[PBE0] alpha-boric oxide (P3_121): calculated min. direct gap = 9.43 eV, theoretical density = 2.43 g/cc [experiment: density 2.56 g/cm³ (B2O3-I (hexagonal))]
[r2SCANh] triclinic YbHf6O10N2 (P1): calculated min. direct gap = 1.35 eV, calculated band gap with SOC = 0.98 eV, theoretical density = 10.29 g/cc, ΔE vs. competing phases = 45 meV per atom